Simulation summary

Q: What does r2SCAN meta-GGA give for SiC (polytype 3C, space group F-43m, dopant Be, Si-site dopant occupancy 6.25%, concentration 3.0×10²¹ cm⁻³) (periodic array of neutral dopants, at the undoped r2SCAN lattice, a competing form, site symmetry 3m) (remark: not checked against measurements)?
A: The total-energy difference from the preferred dopant configuration with site point group -43m is 0.04 eV, the average bond length around Be is 1.938 Å, the min. NN distance of Be is 1.836 Å, the maximum nearest-neighbour distance of Be is 2.245 Å, the Be displacement from the substitutional site is 0.21 Å and the net magnetisation per impurity atom is 0.88 μ_B.